With r2SCAN meta-GGA, we obtain for VCoIr in P63/mmc a density of states at the Fermi energy including spin-orbit interaction of 0.39 per eV per atom and an E_coh with spin-orbit coupling of 5.58 eV per atom.
Calculations on Sc2Ni3Rh3 in Pmmm with r2SCAN meta-GGA yield an Im ε_inter at ħω = 3 eV of 18 and an Im ε_inter at ħω = 5 eV of 8.3.